compound  symmetry  functional  site magnetic moment (max.) [μ_B]  magnetization [T]  magnetic energy difference ΔE = E$_{other}$ − E$_{FM}$ (lowest-energy other order) [meV per magnetic atom]
Fe2HfGe  Fm-3m  r²SCAN  0.29  0.00  -158